* EtCpH* → EtCp* + H* on the Rh(100) surface, EtCpH: 1-ethylcyclopentadiene: r²SCAN+rVV10//rev-vdW-DF2 (remark: the same calculation in rev-vdW-DF2 missed its lab check) energy barrier for the surface reaction from the adsorbed initial state 0.08 eV, Ea,app (from the gas-phase reactant) -3.02 eV
* hydroxylated monoclinic HfO2(-111) surface (2.3 terminal OH/nm², 2.3 bridging OH/nm²), C atom (in C12H14Hf; bonded to 3 H and C; 2.4 Å above the adsorbate-free surface's top heavy atom) of the adsorbed product of the step O-H* + O-Hf(MeCp)2(OMe)* → (O)2Hf(MeCp)2* + MeOH (earlier: Hf(MeCp)2Me(OMe) binds at O-H and loses Me as CH4), adsorbed at an areal density of 0.76/nm²: PBEsol ΔSCF on r²SCAN+rVV10 geometries (remark: not checked against measurements; the product may have lower forms) core-level C 1s binding-energy shift (relative to C bonded to 3 H and C in gaseous Hf(MeCp)2Me(OMe)) -0.40 eV
* zinc-blende BN, H_i center, total magnetic moment 1 μB for q = 0 and 0 μB for q = -1, metastable configuration at q = 0: HISS + one-dimensional multiphonon theory with HSE06 coupling (remark: from an extrapolated curve; other routes probably dominate; such values missed their lab check badly, and real capture can be far faster) direct non-radiative multiphonon capture cross-section for holes at 300 K, defect initially in charge state -1 5.6e-19 cm²
* Y,P-codoped polar orthorhombic Hf0.5Zr0.5O2 (Pca2₁) with 3.12% Y and 3.12% P on the cation sites, 0 GPa, one Hf15Zr15YPO64 quasirandom supercell, lowest of the unconstrained ferroelectric switching paths found, 32 formula units: LDA (remark: not checked against measurements; its saddle is one of uniform reversal) switching barrier Eb 16.6 meV per formula unit
* amorphous ternary oxide containing gallium and zinc in a mole ratio of 5 to 1, O atom (bonded to 2 Ga and 1 Zn; 2.76 Å from the defect) at an O vacancy holding one H (charge +1; as H on metal; the missing O was bonded to 2 Ga and 1 Zn; nearest metals Ga at 1.7 Å, Zn at 2.0 Å, Ga at 2.5 Å, Ga at 2.8 Å and Ga at 3.2 Å): r²SCAN (remark: not checked against measurements; a learned potential made the glass; without the cell's charged background, about 0.2 eV higher per unit of positive charge; with the core hole its sign may differ) initial-state O 1s core-level shift (CLS) from the mean O binding energy in the defect-free film 0.07 eV, initial-state oxygen 1s core-electron binding energy minus that of the same atom without the defect 0.23 eV
* the reaction HF* → F* + H* on Ru(0001) precovered with 11.8 F per nm², 1.02 nm² cell: RPBE//rev-vdW-DF2 (remark: an adsorbed state may be short-lived) energy barrier for the surface reaction from the adsorbed initial state 1.78 eV
* (0001)-oriented α-Al2O3 with a bare surface, band of the C-H stretch of CH3 bonded to N (the lower in wavenumber of 2 such; 4 modes per cell) at the reacting site after the step SiMe2(NMe2)2 → SiMe2(NMe2)* + NMe2*, cell area 1.4 nm²: GGA-PBEsol (remark: not checked against measurements; other bonds also changed, which the equation doesn't show; the product may have lower forms) integrated IR absorption intensity per cell, polarised along the surface normal 110 km/mol
* ZrHfO4 (space group #7), Zn_Hf center, polar orthorhombic phase, Hf and Zr in alternate (001) planes, charge -1, spin 1/2, about C1 symmetry, nucleus: O with 1 Hf at 2.00 Å, 1 Zr at 2.09 Å and 1 Zn at 2.16 Å, 2.68 Å from the atom with the most spin: DD-PBE0 on HSE06 geometries (remark: this charge is never the stable one) ¹⁷O isotropic hyperfine coupling constant -6.18 MHz, ¹⁷O dipolar hyperfine coupling T (A∥ = a_iso + 2T) -7.34 MHz, spin density integrated over the atom's Voronoi cell 0.041 electrons
* ZnTe, Sn_Zn center, net magnetization 0 μB (q = +2), 1 μB (q = +1): HISS (remark: such values missed their lab check) spectral width of the emission at T = 0 K (e⁻ capture, initial q = +2) 0.19 eV, PL FWHM (0 K, hole capture, initial charge +1) 0.17 eV
* otherwise clean GaAs(111)A 2×2 surface, reaction AsH2C(CH3)3(g) + Cl* → AsHC(CH3)3* + HCl(g) (exchange with a surface group; the molecule's H atom bonds to the surface group's Cl atom, and the rest of the molecule stays on the surface) at a surface Ga atom, neighbouring As capped by H, 1.66 nm² simulation cell: r²SCAN+rVV10 (remark: not checked against measurements; the barrier may be largely the molecule's release from another site) activation energy from the adsorbed state 1.64 eV, ETS relative to separated reactants 0.64 eV, backward barrier from the adsorbed products 0.03 eV, energetic span of the reaction path, desorption included (largest rise from any state to a later one) 1.87 eV
* amorphous In-Ga oxide (In:Ga = 1:2), O atom (bonded to 1 In and 2 Ga at 1.85 to 2.15 Å), defect-free, quenched sample 3: r²SCAN (remark: such values missed their lab check; a learned potential made the glass) ¹⁷O NMR quadrupolar coupling parameter C_Q 6.18 MHz, quadrupolar asymmetry parameter ηQ 0.34
* interstitial hydrogen near the interface between amorphous La2O3 and the underlying amorphous SiO2, in amorphous La2O3, 1.6 Å away from interface 2, relaxed coordination 1 × La + 1 × O in charge state +1 and 3 × La in charge state -1: r²SCAN (remark: one site in one model; a metastable level in HSE06; the H stays a proton, with its electrons on the stack's own atoms; the same calculation in HSE06 missed its lab check) thermodynamic transition level ε(0/-1) relative to the valence band maximum of amorphous La2O3 1.15 eV
* clean (110) surface of molybdenum, band of the rock of CH3 bonded to N (the 2nd highest in wavenumber of 4 such; one mode per cell) at the reacting site after the step SiMe3(NMe2) → SiMe3* + NMe2*, cell area 1.1 nm²: r²SCAN+rVV10 (remark: such values missed their lab check in r2SCAN+rVV10; the product may have lower forms) ν̃_harm 1123 cm⁻¹, harmonic frequency with H replaced by D 913 cm⁻¹
* tetragonal TaTiN2 (space group #141), Zn_Ti center, ordered alloy: optB86b-vdW on r²SCAN geometries (remark: not checked against measurements) solution energy of Zn relative to bulk Zn and bulk Ti 3.67 eV
* SiHCl2 adsorbed on Si-terminated CoSi2(111) precovered with 9.0 Cl per nm², 1.12 nm² cell: rev-vdW-DF2 (remark: this method missed its lab check on clean surfaces; may include a further rebuilding of the surface) formation energy relative to HCl(g), SiH4(g) and H2(g) -0.88 eV, E_ads − E_ads(clean surface), positive if weaker 1.76 eV
* amorphous Ga-Zn oxide (Ga:Zn = 2:1), O atom (bonded to 3 Ga and 1 Zn at 1.90 to 2.05 Å), defect-free, quenched sample 4: r²SCAN (remark: such values missed their lab check; a learned potential made the glass) ¹⁷O NMR quadrupolar coupling parameter C_Q 1.99 MHz, quadrupolar asymmetry parameter ηQ 0.70
* As on a Si site at the metastable structure of the coincident-site interface of TiSi2(001) in the C54 structure with wurtzite AlN(000-1) (N termination), lowest-energy site, 1 solute per 0.79 nm² of interface area, 4:9 surface unit-cell matching, 0.1° relative rotation, AlN strains 2.5% and 1.9%, a ≤ b ≤ c axis order: r²SCAN (remark: an idealized interface, with no sites tried inside the AlN; the clean interface may be only metastable) shortest As–Ti interatomic distance involving the solute 2.47 angstrom, shortest As–Si interatomic distance involving the solute 2.49 angstrom, net atomic charge of the As solute (Bader) -1.09 e, Voronoi volume of the As solute 14.2 Å^3
* Si0.5Ge0.5(100) surface with OH bound to the Si atom and H to the Ge atom of each dimer, on alternating sides of the row, surface Ge atom (bonded to H, Si and Ge, and to C of the adsorbate; 1.4 Å below the adsorbate-free surface's top heavy atom) beside reacted hexafluoroacetylacetone (enol) (inserted into a surface Ge-Si bond), adsorbed at an areal density of 0.82/nm²: PBEsol ΔSCF on r²SCAN+rVV10 geometries (remark: its lab check passed, but had no case like this; one random arrangement of the alloy; a 3p hole stands in for the 3d one; other products may be lower) Ge 3d5/2 BE (vs. E_vac of the adsorbate-free surface, one-point calibration to experiment) 33.99 eV, Ge 3d5/2 binding energy shift relative to the substrate peak 0.62 eV
* gaseous BCl2(OPh), name: dichloro(phenoxy)borane: binary-encounter-Bethe (BEB) theory on G0W0 levels//ωB97X-D3(BJ) (remark: not checked against measurements) electron kinetic energy at the ionisation cross-section peak (E_peak) 74 eV
* chlorine transfer to the surface (SiH3Cl* → SiH3* + Cl*) on tetragonal WSi2(112) with Si termination and an initial Si adatom density of 14.5 nm⁻², surface cell area 1.24 nm²: harmonic transition-state theory on optB88-vdW//rev-vdW-DF2 (remark: the same calculation in rev-vdW-DF2 missed its lab check on clean surfaces' barriers; the surface itself rearranges; the search may have missed a lower arrangement of the layer) lg(k_rev/s⁻¹) at 300 °C, site-normalised, unit coverages -7.9
* O vacancy near the interface of a HfO2 and SiO2 bilayer on Si(001), HfO2 outermost, 1.7 Å into the amorphous SiO2 from interface 3, the second interface of SiO2 with HfO2, at a site bonded to 2 Si, Fermi level at the VBM of Si, against O2 molecules: HISS (remark: one site in one model; not checked against measurements) formation energy, charge state +1 6.92 eV, formation energy, charge state 0 6.20 eV
* gas-phase dissociative electron attachment e⁻ + Ti(OMe)4(SMe2) → Ti(OMe)3(SMe2) + OCH3⁻: PBE0-D3(BJ)//ωB97X-D3(BJ) (remark: not checked against measurements) thermochemical threshold at 0 K 2.37 eV
* clean (0001) surface of Re, reaction H2O → OH* + H* (dissociative adsorption), 1.05 nm² surface cell: transition-state theory on RPBE//r²SCAN+rVV10 (remark: r2SCAN+rVV10 missed its lab check on barriers) log10 of the rate in s⁻¹ per unoccupied site for gas-phase reactant at 1 Torr crossing the barrier at 100 °C -4.3, log10 of the rate in s⁻¹ per unoccupied site for gas-phase reactant at 1 Torr crossing the barrier at 200 °C -2.9, log10 of the rate in s⁻¹ per unoccupied site for gas-phase reactant at 1 Torr crossing the barrier at 300 °C -1.9, log10 of the rate in s⁻¹ per unoccupied site for gas-phase reactant at 1 Torr crossing the barrier at 400 °C -1.2
* antiparallel bilayer of H-WTe2 on SnS2 in AbC CbC stacking, stacking written from the bottom layer up, anion sites capitalized, lattice mismatch fully accommodated by strain: LDA (remark: not checked against measurements; rough, as the gap is nearly or fully closed) energy relative to AbC AcA stacking 98.71 meV per unit cell, interlayer distance between facing atomic planes 3.823 angstrom, electrostatic potential jump from the vacuum below to the vacuum above 287.5 mV
* amorphous In-Ga oxide (In:Ga = 1:1), O atom (bonded to 2 In and 1 Ga at 1.86 to 2.18 Å), defect-free, quenched sample 6: HSE06 on r²SCAN geometries (remark: such values missed their lab check; a learned potential made the glass) ¹⁷O NMR quadrupolar coupling parameter C_Q 5.87 MHz
* AlSb:C (F-43m, [C] = 1.1×10²¹ cm⁻³, 6.25% of the Sb sublattice), regular array of uncharged dopant atoms, r2SCAN+rVV10-optimized cell of the undoped host, spin-orbit effects omitted: r²SCAN (remark: the same calculation in HSE06 missed its lab check) conductivity effective mass of the undoped host with the same number of holes in the rigid-band model 0.443 m_0, bare plasma energy for the same number of holes in the rigid bands of the undoped host 1.83 eV
* W (space group #229), ordered alloy with V substituting for 1 of 16 W atoms, W15V cell in Pm-3m, no net charge, uniaxial-stress tension in [100], other stress components zero: r²SCAN true tensile stress σ at ε = 15% 32.7 GPa, true tensile stress σ at ε = 17.5% 33.1 GPa, true tensile stress σ at ε = 18.8% 32.8 GPa, true tensile stress σ at ε = 20% 31.9 GPa
* gaseous GaMe(OH2), name: aqua(methyl)gallium: binary-encounter-Bethe (BEB) theory on G0W0 levels//ωB97X-D3(BJ) (remark: this method missed its lab check) maximum total electron ionization cross section σ_max 9.96 Å²
* short-circuited Mo(110)/Hf0.5Zr0.5O2(001)/Mo(110) capacitor with a polar Pca2_1 film, 8 cation planes thick, ordered alloy, bcc Mo strained to fit the film, abrupt single-domain model, polarization counted from cubic fluorite, with Hf in place of all the outermost cations at its top interface, polarized toward the top interface: r²SCAN+rVV10 (remark: the same calculation in HSE06 missed its lab check) Schottky barrier for electrons ΦBn (P away from the contact) 1.55 eV, φBn at the interface where P points from the film into the electrode 1.50 eV, EF − EV at the interface that the polarisation points away from 3.05 eV, p-type Schottky barrier with polarisation pointing towards the interface 3.10 eV
* NbBr5* → NbBr4* + Br* on Nb-precovered, Si-terminated NbSi2(10-12) (16.9 Nb/nm²), surface cell area 1.53 nm²: harmonic transition-state theory on rev-vdW-DF2 (remark: this method missed its lab check on clean surfaces' barriers; the surface itself rearranges; counts from the reactant's rearranged layer; the layer is metastable; only an estimate, as no saddle converged; may be too fast, as any rise to the separated fragments isn't counted) log10 of the reactive sticking coefficient at 300 °C 0.0
* monoclinic ZrO2 (space group P21/c), Sc on Zr's site, charge 0, spin 1/2, about C1 symmetry, nucleus: O with 3 Zr at 2.05 to 2.21 Å, 2.7 Å from the atom with the most spin: r²SCAN on HSE06 geometries (remark: a lower, rearranged state exists) eQV_zz/h at the ¹⁷O nucleus -1.60 MHz, spin density integrated over the atom's Voronoi cell 0.075 electrons
* gaseous AlMe3(NH3), name: amminetrimethylaluminium: G0W0@ωB97X-D3(BJ)//ωB97X-D3(BJ) (remark: not checked against measurements) negative of the energy of occupied level 8 relative to vacuum, counted from the highest, degenerate levels grouped 29.7 eV